DFT results

tetragonal yttrium dicarbide [I4/mmm], +2% equibiaxial strain in (001)
functional: WC+SOC
density of states within about 0.2 eV of the Fermi level: 0.266 states/eV per atom
mean Fermi velocity: 9.099 10⁵ m/s

Ba$_2$MnZn$_2$As$_2$O$_2$ [I4/mmm], -0.5% equibiaxial strain in (001)
functional: TM
density of states within about 0.2 eV of the Fermi level: 0.218 states/eV per atom
spin polarisation near the Fermi level: -58.46 %
largest spin moment on one atom: 4.251 μB

Sc$_3$GeSe$_2$ [Immm]
functional: DFT-r2SCAN
density of states within about 0.2 eV of the Fermi level: 0.329 states/eV per atom

zirconium ditelluride [R$\bar{3}$m]
functional: HSE12
density of states within about 0.2 eV of the Fermi level: 0.096 states/eV per atom

IrPdNi2Si2 [P4mm]
functional: vdW-DF3-opt2
density of states within about 0.2 eV of the Fermi level: 0.354 states/eV per atom

IrRh$_3$ [P4/mmm]
functional: DFT (LDA)
density of states within about 0.2 eV of the Fermi level: 1.181 states/eV per atom
mean Fermi velocity: 4.928 10⁵ m/s

Hf$_2$V$_3$Co [R$\bar{3}$m]
functional: MS0
density of states within about 0.2 eV of the Fermi level: 0.733 states/eV per atom

BaAuCu [P$\bar{6}$m2]
functional: DFT-PBEsol
density of states within about 0.2 eV of the Fermi level: 0.410 states/eV per atom
mean Fermi velocity: 5.468 10⁵ m/s
shear modulus (Hill average): 20.52 GPa
Young's modulus (Hill average): 54.42 GPa
elastic constant C11: 90.97 GPa
elastic constant C12: 52.61 GPa